Simulation summary

[HSE06] MgHgZn2Te4 in R3m, In substituting for Zn (site 2 of 2), 1 in 8 (remark: doubtful: it includes the strain energy of another functional's geometry): ΔE_sub = 1.28 eV
[OFR2] Al₃NP₂ in No. 44, O incorporated on the N sublattice, 1 of 9 replaced (remark: doubtful: it includes the strain energy of another functional's geometry): ΔE_sub = -1.55 eV
[HSE06] CdZn₂S₃ in No. 160, Ga incorporated on the Zn sublattice (site 1 of 2), 1 of 8 replaced (remark: doubtful: it includes the strain energy of another functional's geometry): ΔE_sub = 1.73 eV
[PBEsol] Fe4CoGe2 in R-3m, Al substituting for Fe (next to 3 Co, 7 Fe and 4 Ge), 1 in 16: ΔE_sub = 0.33 eV
[r²SCAN] B2 CoGa in Pm-3m, Hf substituting for Co, 1 in 16 (remark: doubtful: it includes the strain energy of another functional's geometry): ΔE_sub = 0.17 eV
[r2SCAN+rVV10] La₂BiO₂ in No. 139, Cl incorporated on the O sublattice, 1 of 10 replaced: ΔE_sub = 3.14 eV
[HSE06] Ti3C2Si in P63/mmc, Sb substituting for Si, 1 in 8 (remark: doubtful: it includes the strain energy of another functional's geometry): ΔE_sub = 0.48 eV
[PBEsol] NiCo₂Se₄ in No. 141, Sb incorporated on the Se sublattice, 1 of 16 replaced: ΔE_sub = 0.68 eV
[PBEsol] rhombohedral barium bismuth oxide in No. 148, K incorporated on the Bi sublattice (site 2 of 2), 1 of 8 replaced: ΔE_sub = 1.07 eV
[PBEsol] Mo₃Te₄ in No. 148, Ti incorporated on the Mo sublattice, 1 of 12 replaced: ΔE_sub = -0.66 eV
[HSE06] Sn5Ge5Si6 in P3m1, In substituting for Ge (site 5 of 5), 1 in 15: ΔE_sub = 0.34 eV
[N12] In2GaP2Sb in Cm, Zn substituting for In (next to 3 P and 1 Sb), 1 in 12: ΔE_sub = -0.02 eV
[r2SCAN+rVV10] Zr₄C₃O in No. 65, P incorporated on the O sublattice, 1 of 4 replaced: ΔE_sub = 4.38 eV
[HSE06] Ti6Pt7Al16 in Fm-3m, Co substituting for Pt (site 1 of 2), 1 in 7: ΔE_sub = 1.99 eV
[MACE-MPA-0 (machine-learned potential)] Sc₂Pd₅Al in No. 55, Pt incorporated on the Pd sublattice (next to 2 Al, 7 Pd and 4 Sc), 1 of 20 replaced: ΔE_sub = -0.43 eV
[PET-OMAD-S (machine-learned potential)] Mg₄Rh₂AuCu in No. 166, Sn incorporated on the Mg sublattice (14-fold site), 1 of 16 replaced: ΔE_sub = -0.24 eV
[PBEsol] Hf₃ZrC₃N in No. 8, S incorporated on the N sublattice (next to 3 Hf and 3 Zr), 1 of 6 replaced (remark: doubtful: it relaxed to a cell whose proportions differ from the given one's by over 8%): ΔE_sub = 1.57 eV
[PBEsol] La₃Pt₉ZnB₂ in No. 164, Cl incorporated on the B sublattice, 1 of 4 replaced: ΔE_sub = 1.23 eV
[r2SCAN+rVV10] MgPb₂Se₃ in No. 164, S incorporated on the Se sublattice (site 3 of 4), 1 of 18 replaced: ΔE_sub = -0.16 eV
[r²SCAN] TaCo₄Al₃ in No. 139, Ga incorporated on the Al sublattice (site 2 of 2), 1 of 12 replaced: ΔE_sub = 0.61 eV
[r2SCAN+rVV10] diiron trioxide (Fe₂O₃) in No. 167, Al incorporated on the Fe sublattice, 1 of 16 replaced (remark: doubtful: the cells may be in different spin or electronic states, so their differences needn't come from the stated change): ΔE_sub = -4.43 eV
[PET-OMAD-S (machine-learned potential)] Zr₂Pt₂Se₇Te in No. 156, Ta incorporated on the Zr sublattice (site 1 of 2), 1 of 6 replaced (remark: doubtful: it includes the strain energy of another functional's geometry): ΔE_sub = 2.01 eV
[r²SCAN] TiCu₃S₄ in No. 215, Se incorporated on the S sublattice, 1 of 16 replaced: ΔE_sub = 0.23 eV
[PBEsol] MgCdZn2Se4 in I-42m, S substituting for Se, 1 in 16: ΔE_sub = -0.26 eV
[r2SCAN+rVV10] W₃MoS₂Se₆ in No. 8, Ta incorporated on the W sublattice (next to 6 Se), 1 of 6 replaced: ΔE_sub = -0.70 eV
[PBEsol] MgGeAs2 in I-42d, Se substituting for Ge, 1 in 8: ΔE_sub = 1.67 eV
[r2SCAN+rVV10] ScIn₇N₈ in No. 12, C incorporated on the N sublattice (site 1 of 4), 1 of 16 replaced: ΔE_sub = 3.45 eV
[PET-OMat-S (machine-learned potential)] AgH3NBr in P21/m, C substituting for N, 1 in 12: ΔE_sub = 2.51 eV
[PBEsol] Ba2Cu3VS6 in C2/c, Sb substituting for S (4-fold site), 1 in 12: ΔE_sub = 2.25 eV
[AM05] In₂Ga₃PAs₄ in No. 8, Sn incorporated on the In sublattice (next to 3 As and 1 P), 1 of 6 replaced (remark: doubtful: it includes the strain energy of another functional's geometry): ΔE_sub = 0.90 eV
[r²SCAN] A15 Mo3Sn in Pm-3n, Cu substituting for Mo, 1 in 24: ΔE_sub = 1.31 eV
[r2SCAN+D3(BJ)-ATM] orthorhombic strontium zirconium trioxide in No. 62, Rb incorporated on the Sr sublattice, 1 of 8 replaced: ΔE_sub = 5.29 eV